1. bare Pnma-NiSi(010) (shortest cell edge along b), reacted MoOCl4 (split into Cl3MoO (on Ni and Si) and Cl (on Si)), 0.89 nm⁻² coverage: r²SCAN on r²SCAN+rVV10 geometries (remark: the thin slab distorts; the surface is metastable, as it has a lower form; other products may be lower) work function of the adsorbate-covered surface 5.42 eV